Calculated properties

Task: estimate the r²SCAN result for BaAlGaSiSe6 (P1).
Answer: density 4.543 g/cm³, mean distance to the nearest neighbour 2.435 Å, lattice constant a 6.469 Å, lattice constant b 6.572 Å, lattice constant c 6.718 Å and mean distance from Ga to its 4 nearest neighbours 2.413 Å

Task: estimate the r²SCAN result for SrY2Al9 (R-3m).
Answer: density 3.478 g/cm³, mean distance to the nearest neighbour 2.851 Å, lattice constant a 5.649 Å, lattice constant c 26.35 Å and mean distance from the Sr site to its 20 nearest neighbours 3.515 Å

Q: What does HSE give for InBiCa2S5 (Cmc21)?
A: The density is 4.412 g/cm³, the mean distance to the nearest neighbour is 2.626 Å, the lattice constant a is 3.969 Å, the lattice constant b is 17.44 Å, the lattice constant c is 12.28 Å and the mean distance from the Ca site to its 8 nearest neighbours is 3.084 Å.

Task: estimate the r2SCAN+D3(BJ) result for HfSn2S3Se3 (P3m1).
Answer: density 5.677 g/cm³, mean distance to the nearest neighbour 2.611 Å, lattice constant a 3.724 Å, lattice constant c 18.24 Å and mean distance from the Hf site to its 6 nearest neighbours 2.612 Å

Task: estimate the r²SCAN result for Al2SbBi (P-4m2).
Answer: density 5.185 g/cm³, mean distance to the nearest neighbour 2.704 Å, lattice constant a 4.432 Å, lattice constant c 6.272 Å and mean distance from the Al site to its 4 nearest neighbours 2.715 Å

Task: estimate the r²SCAN result for In2ZnAu (P63/mmc).
Answer: density 9.137 g/cm³, mean distance to the nearest neighbour 2.807 Å, lattice constant a 4.416 Å and mean distance from the Au site to its 11 nearest neighbours 3.020 Å

Task: estimate the r²SCAN result for Mg4Te5O3 (R3).
Answer: density 5.298 g/cm³, mean distance to the nearest neighbour 2.225 Å, lattice constant a 8.812 Å, lattice constant c 10.95 Å, mean distance from O to its nearest neighbour 2.108 Å and mean distance from Te to its nearest neighbour 2.381 Å

Q: What does HSE give for ordered SrZn0.5Cd0.5OTe (Cm)?
A: The density is 5.288 g/cm³, the mean distance to the nearest neighbour is 2.311 Å, the lattice constant a is 14.30 Å, the lattice constant b is 4.288 Å, the lattice constant c is 6.561 Å and the β of the conventional cell is 92.38 °.

Task: estimate the r²SCAN result for ordered In0.125Ga0.625Al0.25Sb (R3m).
Answer: density 5.198 g/cm³, mean distance to the nearest neighbour 2.669 Å, lattice constant a 4.382 Å, lattice constant c 85.95 Å and mean distance from the Sb site to its 4 nearest neighbours 2.685 Å

Q: What does r²SCAN give for In2CrSbO8 (Cmmm)?
A: The density is 6.309 g/cm³, the mean distance to the nearest neighbour is 1.926 Å, the lattice constant a is 6.587 Å, the lattice constant b is 6.791 Å, the lattice constant c is 6.253 Å and the mean distance from the Cr site to its 6 nearest neighbours is 1.891 Å.

Experimentally, TiF2 (phase not stated) has a density of 3.79 g/cm³ (powder, 298 K).
Q: What does HSE06+D3 give for TiF2 (R3m)?
A: The density is 4.134 g/cm³, the mean distance to the nearest neighbour is 2.067 Å, the lattice constant a is 2.815 Å, the lattice constant c is 15.07 Å and the mean distance from the F site to its 3 nearest neighbours is 2.067 Å.

Task: estimate the r²SCAN result for GaHg2LiTe4 (I-42m).
Answer: density 6.271 g/cm³, mean distance to the nearest neighbour 2.704 Å, lattice constant a 6.483 Å, lattice constant c 12.45 Å and mean distance from the Li site to its 4 nearest neighbours 2.776 Å

Q: What does r²SCAN give for Ta4W3 (P6/mmm)?
A: The density is 17.12 g/cm³, the mean distance to the nearest neighbour is 2.717 Å, the lattice constant a is 5.211 Å, the lattice constant c is 5.260 Å and the mean distance from the W site to its 4 nearest neighbours is 2.606 Å.

Experiment gives YAlO3 (Pnma) a density of 5.37 g/cm³ (298 K, Ce-activated).
Q: What does r²SCAN give for YAlO3 (R-3)?
A: The density is 4.834 g/cm³, the mean distance to the nearest neighbour is 1.965 Å, the lattice constant a is 5.205 Å, the lattice constant c is 14.40 Å and the mean distance from the Y site to its 6 nearest neighbours is 2.284 Å.

Task: estimate the r²SCAN result for NbW2Ta2 (I4mm).
Answer: density 16.04 g/cm³, mean distance to the nearest neighbour 2.780 Å, lattice constant a 3.238 Å, lattice constant c 16.24 Å and mean distance from the Nb site to its 8 nearest neighbours 2.824 Å

Task: estimate the r²SCAN result for PbTiScNaO6 (R3).
Answer: density 5.759 g/cm³, mean distance to the nearest neighbour 2.013 Å, lattice constant a 5.364 Å, lattice constant c 14.54 Å, mean distance from Pb to its 6 nearest neighbours 2.193 Å and mean distance from Ti to its 6 nearest neighbours 1.993 Å